First-principles data

| compound | case | method | remark | result |
|---|---|---|---|---|
| amorphous Ga-Zn oxide (Ga:Zn = 2:1) | O atom (bonded to 1 Ga and 2 Zn; 3.32 Å from the defect) at interstitial H (charge +1; as a hydroxyl; nearest metals Zn at 2.4 Å, Ga at 2.4 Å, Ga at 2.6 Å, Zn at 2.6 Å and Ga at 2.8 Å) | HSE06 on r²SCAN geometries | such values missed their lab check; a learned potential made the glass; includes a lasting rearrangement of the glass | oxygen-17 quadrupolar coupling C_Q 4.98 MHz |
| gaseous RhO(acac)(cod) | acac: acetylacetonate, cod: 1,5-cyclooctadiene | ωB97M-V//ωB97X-D3(BJ) | - | ground-state spin multiplicity 3 |